crystal & symmetry & functional & remark & result \\
\hline
CoTaTe & R$\bar{3}$m, no. 166 & r²SCAN+rVV10 & - & cell volume per atom 21.4 Å³ per atom \\
Tl$_{2}$CuF$_{4}$ & Cmce, no. 64 & r2SCAN & the magnetic order is undecided & magnetic moment per atom 0.14 μ_B/atom \\